Q: What does r²SCAN give for MgTa4N3 (space group P-3)?
A: The r²SCAN work of adhesion W_ad with GaN(10−10) is 2.02 J m-2 and the wetting ratio on GaN(10−10) (r2SCAN) is 0.47.